Calculations on Sn on Hf's site next to Sn on Hf's site in monoclinic HfO2 (P21/c) with HSE (remark: some electrons of Sn_Hf–Sn_Hf(-4) may be the host's own; the host may rearrange around Sn_Hf–Sn_Hf(-4)) yield an association energy ((Sn_Hf-Sn_Hf)⁴⁻ formed from Sn_Hf²⁻ + Sn_Hf²⁻, positive means attraction) of -0.53 eV.